| compound | symmetry | system | functional | remark | result |
|---|---|---|---|---|---|
| InNi7O12 | Im-3 | - | N12 | - | density of states N(E) averaged over approximately E_F ± 0.4 eV 0.683 states/eV per atom; largest atomic spin magnetic moment 0.019 μ_B |
| Sn4CdSe2Te3 | R3m, no. 160 | - | HSE06 | - | ΔH_f -0.35 eV atom⁻¹ |
| C4H5BrN2O | P-1, no. 2 | at 1 GPa | HSE12+SOC | - | calculated lowest direct bandgap 5.310 eV; hole effective mass m_h* harmonically averaged over directions 2.646 m_e |
| BeNa2F4 | I-42m | - | SevenNet-0 (machine-learned potential) | - | lowest zone-centre optic mode frequency (negative when imaginary) 63.62 cm-1 |
| BaSrCo4O8 | P-3 | -3% uniaxial strain along [0001] | BLYP | - | magnetization M 0.00 Bohr magnetons per atom |
| CuP2VS6 | P2/c, no. 13 | - | MACE-MPA-0 (machine-learned potential) | not the ground state; doubtful: it includes the strain energy of another functional's geometry | ΔH_f -0.35 eV atom⁻¹ |
| UNi2B2C | I4/mmm, no. 139 | +2.25% uniaxial strain along [110], other dimensions held | PBEsol | - | density of states N(E) averaged over approximately E_F ± 0.4 eV 1.024 states/eV per atom; largest atomic spin magnetic moment 1.119 μ_B; strain energy per atom 6.886 meV atom⁻¹; tension-positive uniaxial stress 9.050 GPa |
| FeS | P63/mmc, no. 194 | - | vdW-DF2 | doubtful | mean Fermi speed 2.091 10⁵ m/s |
| Ca6Pt2Au | P-31m | - | r²SCAN | - | calculated band gap E_g 0.00 eV |
| WHfS2Te2 | P-3m1 | - | rSCAN | - | density of states N(E) averaged over approximately E_F ± 0.4 eV 0.457 states/eV per atom |
| Zn2GaAl | C2/m, no. 12 | - | HSE06 | doubtful: it relaxed to a cell whose proportions differ from the given one's by over 8%; without LO-TO splitting | top zone-centre optical mode 260 cm-1 |
| SrCaPt2O6 | C2/m, no. 12 | - | SevenNet-0 (machine-learned potential) | - | Hill shear modulus 59.18 GPa; E_VRH 155.5 GPa; VRH Poisson's ratio 0.314; longitudinal sound speed in the polycrystalline material 5.133 km/s; transverse acoustic velocity v_T in polycrystalline form 2.675 km/s; elastic-constant Debye temperature T_D 385.8 K |
| SbH4Br | P4/nmm, no. 129 | - | r2SCAN+D3(BJ) | - | atomic volume 14.9 Å³ per atom |
| HgCr2O4 | I41/amd, no. 141 | -3% biaxial strain in the (100) plane, other dimensions held | r²SCAN | doubtful | strain energy per atom 27.47 meV atom⁻¹ |
| Au4Cu3In | I4/mmm, no. 139 | +2.4% uniaxial strain along [100], other dimensions held | r²SCAN | - | density of states N(E) averaged over approximately E_F ± 0.2 eV 0.325 states/eV per atom; tension-positive uniaxial stress 3.621 GPa |
| PtPdV6Si4 | Pm | -2% uniaxial strain along [010] | HSE12s | - | density of states N(E) averaged over approximately E_F ± 0.4 eV 0.439 states/eV per atom |
| MgCoPI | Pmm2, no. 25 | - | r²SCAN | - | atomic volume 25.8 Å³ per atom |
| Xe | Fm-3m, no. 225 | - | SCAN+rVV10 | - | atomic volume 58.4 Å³ per atom |
| GaBiSe2 | R-3m, no. 166 | - | WC | - | calculated band gap E_g 0.00 eV |
| Ni2Al3 | I4/mmm, no. 139 | -2.4% uniaxial strain along [100] | MEAM (force field) | - | strain energy per atom 0.693 meV atom⁻¹; tension-positive uniaxial stress -1.063 GPa |
| Al3B2P5 | I-4m2, no. 119 | - | r²SCAN | - | atomic volume 16.7 Å³ per atom |
| C46H44N6Se2 | P-1, no. 2 | - | rVV10 | - | atomic volume 9.7 Å³ per atom |
| SrPdP6 | C2/m, no. 12 | - | PET-OMat-S (machine-learned potential) | - | lowest zone-centre optic mode frequency (negative when imaginary) 37.37 cm-1 |
| ZrCu4Mg | F-43m, no. 216 | - | r²SCAN | - | bulk modulus 128 GPa |